[r²SCAN, with independent particles] hexagonal OsW2N (space group P-6m2): imaginary refractive index k of the film at 365 nm = 3.26, thin-film refractive index (n) at λ = 365 nm = 3.12
[Boltzmann equation in PET-MAD, on a structure that the potential relaxed and DFT didn't] monoclinic Sc2LaBaTlS6 (space group Cc), temperature: 300: wave-like tunneling fraction of κ_L at 300 K from the Boltzmann transport equation with a machine learning potential = 53.31 %, 4ph share of the total scattering rate of heat-carrying phonons at 300 K (phonon BTE with an ML potential) = 12.6 %, phonon MFP at 50% of cumulative κ_L at 300 K from the Boltzmann transport equation with an MLIP = 4.7 nm, aa component of the lattice thermal conductivity tensor at 300 K (phonon Boltzmann equation, ML interatomic potential) = 0.69 W m⁻¹ K⁻¹, lattice thermal conductivity κ_b at 300 K from BTE calculations with an ML potential = 0.40 W m⁻¹ K⁻¹, c-axis phonon thermal conductivity κ_ph at T = 300 K (Boltzmann transport equation, MLFF) = 0.67 W m⁻¹ K⁻¹
[r²SCAN] Zr2OsPtSb2 (space group I-42d): theoretical bandgap energy = 1.44 eV
[r²SCAN] monoclinic Be2AcSmO5 (space group C2): electronic contribution to the dielectric constant = 4.04, frequency of the lowest Γ-point optical mode = 55 cm⁻¹, highest Γ-point phonon frequency including LO–TO splitting = 926 cm⁻¹, mean infrared-active phonon frequency = 76 cm⁻¹
[r²SCAN] HoOs3IrP12 (space group R-3): bulk elastic modulus = 188 GPa
[r²SCAN] tetragonal BC2As (space group I-42d): net magnetic moment μ = 0.00 μB/atom
[r²SCAN] cubic AlAcO3 (space group Pm-3m): mass per unit volume = 8.72 g/cm3, E_hull (compound itself excluded from the hull) = -111 meV per atom, cohesion energy = 6.72 eV/atom
[r²SCAN] tetragonal Sb2O9S2 (space group P4_12_12): bulk elastic modulus = 20 GPa